Computed values

At the ωB97M-V without VV10//ωB97X-D3(BJ) level, gaseous Cr(C2Me2)(CO)4 (name: (2-butyne)tetracarbonylchromium) shows a molecular dipole moment of 3.47 D.
According to rev-vdW-DF2, substitutional Mg at the Co site 1.9 Å below the Co/Si-terminated CoSi2(110) surface (structural relaxation displaces magnesium from the site) (remark: a host atom moved far off its site; metastable, as the impurity lies over 1 eV lower away from the site) has a Mg height above the topmost atoms of the clean surface of -0.45 Å, an off-centre displacement of the magnesium atom of 1.48 Å, a nearest Mg–Si separation of 2.69 Å, a nearest Mg–Co separation of 3.23 Å, a Bader charge of the magnesium atom of 1.48 e and a maximum host-atom displacement Δr_max of 1.47 Å.